Simulation summary

MnH2I5 (P1) was studied in r2SCAN+U+rVV10, where its heat of formation equals -0.21 eV per atom.
Within r²SCAN, LaNb3O9 (C2/m) is found to have a heat of formation of -3.12 eV per atom.
Within r²SCAN, K2NaTcO4 (I-4) is found to have a heat of formation of -1.72 eV per atom.
Within r2SCAN+U, Rb4YNp3O12 (I4/mmm) is found to have a heat of formation of -2.93 eV per atom.
Within r²SCAN, Ca2Ni3PtGe4 (P-4m2) is found to have a heat of formation of -0.61 eV per atom.
YRh3Zn2 (P6/mmm) was studied in r²SCAN, where its heat of formation equals -0.54 eV per atom.
Within r²SCAN, SrCaMgSi2O7 (P21) is found to have a heat of formation of -3.23 eV per atom.
Within r2SCAN+rVV10, C8H18Cl2N6O4Pt (P-1) is found to have a heat of formation of -0.46 eV per atom.